According to HSE, Bi2Sr4O (I4/mmm) has a calculated smallest direct gap of 1.62 eV.

At the r²SCAN level, ordered SiTe0.25Se1.75 (P2) shows a net spin moment of 0.00 Bohr magnetons per atom.